| Compound | Space group | Method | Result |
|---|---|---|---|
| Hf₃Ti₃CoTe₂ | #189 | r2SCAN | Co-site μ_spin magnitude (incl. SOC) 0.44 μB |
| OsHBrCl6 | P1 | r²SCAN+rVV10 | Os-site μ_spin magnitude (incl. SOC) 1.02 μB |
| YMn₆Sn₆ | #191 | r2SCAN | Y-site μ_spin magnitude (incl. SOC) 0.25 μB; Mn-site μ_spin magnitude (incl. SOC) 3.71 μB; spin contribution to the total magnetic moment with SOC 20.54 μB per formula unit |
| Fe3Pt2 | I4/mmm | r2SCAN | Pt-site μ_spin magnitude (incl. SOC) 0.44 μB; spin contribution to the total magnetic moment with SOC 10.26 μB per formula unit |
| WNi₃Rh₄ | #51 | r2SCAN | Ni-site μ_spin magnitude (incl. SOC) 0.60 μB; Rh-site μ_spin magnitude (incl. SOC) 0.27 μB; spin contribution to the total magnetic moment with SOC 2.57 μB per formula unit |
| Rb2LiPuBr5 | Cmc21 | r²SCAN+rVV10 | Pu-site μ_spin magnitude (incl. SOC) 5.25 μB; spin contribution to the total magnetic moment with SOC 5.86 μB per formula unit |
| Fe₂HfSi | #63 | r2SCAN | Fe-site μ_spin magnitude (incl. SOC) 2.31 μB |
| Ti₅NbSn₂ | #139 | r2SCAN | Nb-site μ_spin magnitude (incl. SOC) 0.15 μB; spin contribution to the total magnetic moment with SOC 2.33 μB per formula unit |
| Cm₂PoS₂ | #164 | r²SCAN+rVV10 | Cm-site μ_spin magnitude (incl. SO coupling) 6.51 μB |
| Mg₂Fe₃Sb | #166 | r2SCAN | Fe-site μ_spin magnitude (incl. SOC) 2.69 μB |
| K₃U₃VSe₈ | #166 | r²SCAN+rVV10 | U-site μ_spin magnitude (incl. SOC) 2.15 μB; V-site μ_spin magnitude (incl. SOC) 2.45 μB; spin contribution to the total magnetic moment with SOC 9.67 μB per formula unit |
| Na5NpO4 | C2/m | r2SCAN | Np-site μ_spin magnitude (incl. SOC) 2.37 μB |